- step from cyclo[C(C(C)(CH2))CCHC(CH2)CHCH]* and O* (initial state) to cyclo[C(C(C)(CH2))CCC(CH2)CHCH]* and OH* (final state) on the Ru(10-15) facet: harmonic transition-state theory on rev-vdW-DF2 (remark: this method missed its lab check on barriers; a lower minimum lies just before the saddle) log10 of the site-normalized forward rate constant in s⁻¹ at unit coverages, 200 °C -0.9, log10 of the site-normalized forward rate constant in s⁻¹ at unit coverages, 300 °C 1.6, log10 of the site-normalized forward rate constant in s⁻¹ at unit coverages, 400 °C 3.4
- MgO (Fm-3m), Hf on Mg's site, in its lowest form at each charge: r²SCAN (remark: not checked against measurements) charge-state transition level (2+/+) referenced to the VBM 4.80 eV, shift per unit pressure of the (+2/+1) defect level measured from the valence band edge, ET − EV -8 meV/GPa, pressure coefficient of EC − ε(+2/+1) 69 meV/GPa
- the aqueous oxidation of the Ge-H bond of GeH(GeH3)2-H (a cluster model of germanium) by HO2⁻, 2 further explicit waters, etchant at 1 mol/L, one-step oxidation: ωB97M-V/C-PCM//B3LYP-D4 (remark: this method missed its lab check; the change with temperature is unreliable; B3LYP-D4 and ωB97M-V disagree, so the saddle may be misplaced; probably too high, as this functional overestimates saddles with a long O-O bond; ωB97M-V's barriers for Ge and SiGe are far above those from measured etch rates) common logarithm of the transition-state theory (TST) rate per bond per second in 1 molar etchant at 80 °C -10.2
- gas-phase electron-impact dissociative ionization e + CH2Cl → CHCl⁺ + H + 2e: B2GP-PLYP-D3(BJ)//ωB97X-D3(BJ) (remark: not checked against measurements) thermochemical threshold at 0 K 13.39 eV
- clean InP(110) surface with an adsorbed Mo_2 cluster, lowest form found, including any reaction with the surface: r2SCAN+rVV10 (remark: this method missed its lab check; an atom lies within the surface; it reacts with the surface, and a lower structure may well be missing) per-atom dissociation energy of the supported cluster into isolated adatoms 0.50 eV, per-atom energy with the bulk metal as zero 2.04 eV, average binding energy per atom of the supported cluster, free-atom reference (positive = bound) 3.95 eV
- amorphous InGaZnO4 with a low mass density of 5.53 g cm⁻³, Zn atom (bonded to 4 O; 3.52 Å from the defect) at interstitial H (charge +1; as a hydroxyl; nearest metals In at 2.6 Å, Ga at 2.6 Å, In at 3.0 Å, Ga at 3.0 Å and Zn at 3.5 Å): HSE06 on r2SCAN geometries (remark: such values missed their lab check; a learned potential made the glass; includes a lasting rearrangement of the glass) ⁶⁷Zn quadrupole coupling C_Q (eQV_zz/h) -21.9 MHz
- CoSi2 (Fm-3m), dissolved Na, rich limits set by the pure elements or spontaneous vacancies, ignoring other compounds: r²SCAN (remark: this method missed its lab check; this route is in doubt) equilibrium activation energy Q for diffusion via Si vacancies in the Co-rich limit, measured from its lowest-energy site 2.46 eV, equilibrium activation energy Q for diffusion via Si vacancies in the Si-rich limit, measured from its lowest-energy site 3.55 eV
- 3C-SiC (F-43m), Li on C's site, charge +3, Li relaxed off the site, like an interstitial beside a vacancy, no free-carrier scattering, 1e20 defects/cm³: r2SCAN + T-matrix and Boltzmann transport (remark: this method missed its lab check on dopants that give free carriers; the defect's scattering is probably a little low) avg. phonon-defect scattering rate (ΔIFC only, f = 2 THz) 0.44 ns⁻¹, avg. phonon-defect scattering rate (ΔIFC only, f = 3 THz) 3.2 ns⁻¹, avg. phonon-defect scattering rate (ΔIFC only, f = 4 THz) 20 ns⁻¹, avg. phonon-defect scattering rate (ΔIFC only, f = 6 THz) 330 ns⁻¹, avg. phonon-defect scattering rate (ΔIFC only, f = 8 THz) 140 ns⁻¹, avg. phonon-defect scattering rate (ΔIFC only, f = 12 THz) 130 ns⁻¹
- reaction SiHF2(GeH3) + H2O2 → H2O + SiF2(OH)(GeH3) in aqueous solution, undissociated molecules at 1 mol/L in pure water, no explicit solvent: LC-ωPBE-D3(BJ)/SMD//B3LYP-D4 (remark: checked against only a few measurements) change in Gibbs energy on reaction at 25 °C -452.8 kJ/mol
- α-Al2O3, interstitial N, in its lowest form at each charge: HSE06 (remark: the supercell may bias an open shell's anisotropy; not checked against measurements) ΔE^f (q = 0, hydrostatic, ΔV/V0 = -1.5%) 260 meV, ΔE^f (q = 0, hydrostatic, ΔV/V0 = +1.5%) -256 meV, change in defect formation energy at -2% biaxial strain in the (001) plane for charge state 0 624 meV, change in defect formation energy at +2% biaxial strain in the (001) plane for charge state 0 -603 meV, strain-induced shift in formation energy for the lowest-energy defect orientation, uniaxial stress along [100], -1% strain, q = 0 65 meV, strain-induced shift in formation energy for the lowest-energy defect orientation, uniaxial stress along [100], +1% strain, q = 0 -186 meV
- Ti(cyclo[CCHCHCHCHCH]) adsorbed on Al-terminated γ-TiAl(110): rev-vdW-DF2 (remark: this method missed its lab check) formation energy relative to Ti(s), CH4(g) and H2(g) 5.45 eV
- wurtzite-type AlN with magnesium substituted on 4.17% and titanium on 4.17% of the cation sites, stress-free, one quasi-random Al44Mg2Ti2N48 cell, lowest unconstrained path found for polarization reversal in 48 formula units: r²SCAN (remark: not checked against measurements) energy barrier for polarization reversal 84.7 meV per formula unit
- Ga(tBu)3 adsorbed on α-cristobalite SiO2(101) with 4.9 single silanols per nm², coverage 0.61 per nm², intact: r2SCAN+rVV10 surface deformation energy 0.13 eV, adsorbate deformation energy 0.11 eV, ΔE_int of the deformed adsorbate and slab -1.41 eV, nonlocal correlation contribution to the adsorption energy (dispersion) -0.61 eV
- grain boundary diffusion of Al along the Σ5 (310)[001] symmetric tilt grain boundary in fcc Cu: r²SCAN (remark: this method missed its lab check) activation energy for diffusion along [001] (including any defect formation energy) 0.92 eV
- ZnSe (F-43m), twin lamella three spacings thick on (111), both faces together: PBEsol on r2SCAN geometries (remark: not checked against measurements) fault energy per unit area 18.9 mJ/m²
- adlayer of cod on Al/Ir-terminated IrAl(110), 1.02 nm² cell, cod: 1,5-cyclooctadiene: optB88-vdW//rev-vdW-DF2 (remark: not checked against measurements) average adsorption energy per adsorbate at a coverage of 1.0 nm⁻² (negative if bound) -1.66 eV, average adsorption energy per adsorbate at a coverage of 2.0 nm⁻² (negative if bound) -1.50 eV, average adsorption energy per adsorbate at a coverage of 2.9 nm⁻² (negative if bound) -1.37 eV
- layer of adsorbed CO on silicon-terminated Mo5Si3 (110), 1.01 nm² cell: rev-vdW-DF2 Φ at 6.0 adsorbates per nm² 5.82 eV, layer-averaged Bader charge of the adsorbates at a surface density of 6.0 nm⁻² -0.44 e, Φ at 8.0 adsorbates per nm² 6.11 eV, layer-averaged Bader charge of the adsorbates at a surface density of 8.0 nm⁻² -0.48 e, Φ at 9.9 adsorbates per nm² 6.26 eV, layer-averaged Bader charge of the adsorbates at a surface density of 9.9 nm⁻² -0.52 e
- dissociative electron ionisation of an isolated Al(SH)2 molecule into Al(SH)⁺, neutral SH and 2 outgoing electrons: CCSD(T)//ωB97X-D3(BJ) (remark: not checked against measurements) thermochemical threshold at 0 K 10.84 eV
- Ca3Hf2O7 (Ruddlesden-Popper), stress-free: LDA (remark: not checked against measurements) energy relative to 2 perovskite CaHfO3 + 1 rock-salt CaO 278.6 meV per formula unit
- zinc-blende GaP (F-43m), interstitial P, charge 0, spin 1/2, about Cs symmetry, nucleus: Ga with 4 P at 2.33 to 2.41 Å, 2.78 Å from the atom with the most spin, mean of 2 alike: r2SCAN on HSE06 geometries net unpaired spin inside the atomic Voronoi polyhedron 0.015 electrons
- SiHMe3 adsorbed on β-Si3N4(0001) with 6.0 NH2 and 6.0 NH per nm², coverage 0.67 per nm², intact: r2SCAN+rVV10 shortest adsorbate-surface H···H contact (non-bonded) 2.33 angstrom
- the aqueous cleavage of the Si-C bond of Si(OSiH3)3-CH3 (a cluster model of a low-k organosilicate) by water (helped by NH3), 3 further explicit waters, etchant at 1 mol/L, associative path: ωB97M-V/SMD//B3LYP-D4 (remark: this method missed its lab check) electronic energy ΔE of the prereaction complex referenced to the free reactants -35.4 kJ/mol, ΔE_elec of TS1 (Si–O formation, H transfer) vs. separated reactants 5.6 kJ/mol, electronic energy of the adduct intermediate relative to the separated reactants -22.8 kJ/mol, electronic energy of TS2 (Si-C bond cleavage and H transfer) relative to the separated reactants 101.3 kJ/mol, electronic energy of the product complex relative to the isolated reactants -129.4 kJ/mol
- Si(100)-(2×1), with one H on each dimer atom, after replacing 0.8 H per nm² by Cl, reaction H(surface) + 1/2 Cl2(g) → Cl(surface) + 1/2 H2(g), 1.18 nm² cell: RPBE//r2SCAN+rVV10 (remark: r2SCAN+rVV10 missed its lab check on metals) mean ΔE_rxn from zero up to this coverage -1.55 eV
- substrate-free ZrO2 film 2 cation layers thick, cut parallel to the (111) plane of the non-polar Pbcn crystal, indexed on a 5.0 × 5.6 × 5.2 Å cell, bare: HSE06 on r2SCAN+rVV10 geometries (remark: not checked against measurements) bulk energy of the parent phase with respect to monoclinic P21/c bulk 112.1 meV per cation
- TiSi2 (Fddd), randomly placed B atoms on Si sites, 2.9 per 100 lattice sites, or 4% of the Si sites: r2SCAN on PBEsol geometries approximate Ti share of the projected DOS at the Fermi level 82 %, approximate Si share of the projected DOS at the Fermi level 17 %, approximate B share of the projected DOS at the Fermi level 1 %
- Si3N4 film on the GaN(1-100) substrate, Ga atom (bonded to 1 H at 1.59 Å and 3 N at 1.94 to 1.95 Å; 0.9 Å into the GaN from the interface) in a stack: r2SCAN ΔSCF on HSE06 geometries (remark: atoms' shifts narrowly missed their lab check; one small model of the interface) Ga 2p XPS peak shift toward higher binding energy from the average position inside the GaN 0.10 eV
- PtF6* → PtF5* + F* step on the Si-terminated PtSi(011) slab (axes b < a < c): optB88-vdW//rev-vdW-DF2 (remark: the same calculation in rev-vdW-DF2 missed its lab check; it probably has a faster way to split; further bonds break past the saddle) barrier height from the adsorbed reactant to the transition state 0.01 eV, ETS − E(gas-phase reactant) -6.61 eV
- gaseous Al(CH3)ClF, 10 Pa in 100 Pa of N2: unimolecular rate theory on CCSD(T)//PBE0-D3(BJ) (remark: the same calculation in ωB97M-V missed its lab check on main-group rates) log10(k_max / s⁻¹) for total one-step unimolecular decomposition at 100 °C, with k_max an upper bound -31.4, log10(k_max / s⁻¹) for total one-step unimolecular decomposition at 200 °C, with k_max an upper bound -21.1, log10(k_max / s⁻¹) for total one-step unimolecular decomposition at 300 °C, with k_max an upper bound -14.5, log10(k_max / s⁻¹) for total one-step unimolecular decomposition at 400 °C, with k_max an upper bound -10.1, lower bound on decomposition temperature T_dec, defined by a total one-step unimolecular rate of 0.01 s⁻¹ 740 °C
- gas-phase DEA reaction e⁻ + IrF → Ir⁻ + F: ωB97M-V//ωB97X-D3(BJ) (remark: not checked against measurements; unsure, as CCSD(T) disagrees; includes a large, rough spin-orbit shift) thermochemical threshold at 0 K 2.78 eV
- clean Pt(111) surface, reaction SiMe3(NMe2) → C5H14NSi* + H* (by C-H scission; SiMe3(NMe2) = (dimethylamino)trimethylsilane), 1.07 nm² cell: RPBE//r2SCAN+rVV10 (remark: not checked against measurements; its electronic state is in doubt) ΔE_rxn (separated reactants → adsorbed products) 0.59 eV
- gas-phase reaction Al(OiPr)3 → Al(OiPr)2 + OiPr: a collision-limit estimate on ωB97M-V//PBE0-D3(BJ) (remark: not checked against measurements) log10 of an upper bound on the high-pressure rate constant in s⁻¹ at 200 °C -33.4, log10 of an upper bound on the high-pressure rate constant in s⁻¹ at 300 °C -23.8, log10 of an upper bound on the high-pressure rate constant in s⁻¹ at 400 °C -17.1
- layered hexagonal (held flat) GaN with Zn on 6.25% of the cation sites and Mo on 2.08% of the cation sites, stress-free, one quasi-random Ga44Zn3MoN48 cell: r2SCAN+rVV10 (remark: not checked against measurements) cell length a 3.307 angstrom, unit-cell parameter c 4.719 angstrom